First-principles data

| crystal | method | remark | density ρ [g/cc] | mean number of nearest neighbours | avg. bond length [angstrom] | ΔE_form [eV per atom] |
|---|---|---|---|---|---|---|
| MoPtN glass (atomic ratio Mo:Pt:N = 57:5:38) | DFT (r2SCAN) | a learned potential made the glass | 9.295 | 9.13 | 2.572 | -0.207 |